compound; system; theory; remark; result
Cl at a Σ = 5 (001) twist boundary in fcc Rh; one solute atom per 0.72 nm²; r2SCAN; not checked against measurements; solute segregation energy at the fracture surface, lowest-energy site of both surfaces, relative to a substitutional site in bulk Rh (negative means attraction to the surface) -5.27 eV
Al segregant at the Ti-terminated Rh(111)/TiN(111) coincidence interface; one solute atom per 1.00 nm², matched at 16:13 surface cells, rotated by 13.9°, TiN strained by -0.4% and -0.4%; r2SCAN; "not checked against measurements; an idealized interface, with no sites tried inside the TiN; the conductor would break within itself first"; solute free-surface segregation energy, Rh fracture surface vs bulk Rh substitutional site (negative if favourable) -0.31 eV
Cu at the Rh(111)/β-Si3N4(0001) coincidence interface; one solute atom per 1.56 nm², matched at 25:3 surface cells, rotated by 30°, Si3N4 strained by 2% and 2%; r2SCAN; "not checked against measurements; an idealized interface, with no sites tried inside the Si3N4; the host has moments that may be an artifact; may not be fully relaxed"; solute free-surface segregation energy, Rh fracture surface vs bulk Rh substitutional site (negative if favourable) -0.33 eV
Mn at the coincidence interface of Rh(111) with Ta-terminated WC-type TaN(0001); one solute atom per 1.00 nm², matched at 16:13 surface cells, rotated by 13.9°, TaN strained by 1.5% and 1.5%; r2SCAN; "not checked against measurements; an idealized interface, with no sites tried inside the TaN; the host has moments that may be an artifact; the conductor would break within itself first"; E_seg^FS, solute from a bulk substitutional site in Rh to the TaN fracture surface (negative = binding) 0.61 eV